{"formula": "bare wurtzite ZnO(10-10)", "case": "O atom (in ClMoO2; bonded to Mo, and to Zn of the surface) of the adsorbed product of the step MoO2Cl2 → MoO2Cl* + Cl*, coverage 0.75 per nm²", "xc": "r²SCAN ΔSCF on r²SCAN+rVV10 geometries", "remark": "its lab check passed, but had no case like this; the product may have lower forms; less sure, as electrons probably drifted into a level that the hole pulls down", "core-level O 1s binding energy (from the vacuum level of the adsorbate-free surface, calibrated to one measured line) [eV]": 536.10, "core-level O 1s binding-energy shift (relative to the substrate's own line) [eV]": 0.63, "final-state (screening) part of the O 1s shift (relative to the substrate's own line) [eV]": -0.29}